DFT results

According to HSE06 ΔSCF on r²SCAN+rVV10 geometries, a C atom (in C10H25HfN2O; bonded to 3 H and N; C-N 1.44 Å) of the adsorbed product of the step O-Hf(NEtMe)3* + tBuOH → O-Hf(NEtMe)2(OtBu)* + HNEtMe (earlier: Hf(NEtMe)4 binds at O-H and loses NEtMe as HNEtMe) on silanol-terminated SiO₂ (α-cristobalite, (101) face) with 4.9 single ≡Si–OH sites per nm² (coverage 0.61 per nm²) (remark: not checked against measurements; the product may have lower forms) has a core-level C 1s binding-energy shift relative to C bonded to 3 H and N in gaseous Hf(NEtMe)4, a mean over 4 such atoms of -0.18 eV.